Simulation summary

Sn₂Te₃ (R3̄m) (element: Sn) was studied in DFT (r2SCAN), where its ¹¹⁹Sn IS range over all sites equals 0.00 mm/s and its ¹¹⁹Sn Mössbauer quadrupole splitting ΔEQ equals 0.03 mm/s.